TiO₂(112) [I4₁/amd] with a cubic Rb₃AuO(100) overlayer / r2SCAN+rVV10 / work per unit area to separate the interface into two free surfaces: 1.59 J/m² / closest atomic contact across the interface: 1.71 Å / interface dipole potential: -3.16 eV
monolayer AlOCl stacked on monolayer PtSTe / r2SCAN+rVV10 with HSE06 band edges / Ec(top layer) - Ec(bottom layer): 2.30 eV
ScTi3N4 [Cmmm] / r2SCAN meta-GGA / net magnetic moment μ: 0.00 μB/atom
orthorhombic Ag₃Sn(100) with a hexagonal YSi₂(101̄1) overlayer / r2SCAN+rVV10 / work per unit area to separate the interface into two free surfaces: 1.48 J/m² / closest atomic contact across the interface: 2.56 Å / ΔΦ (film relative to the substrate): -0.418 eV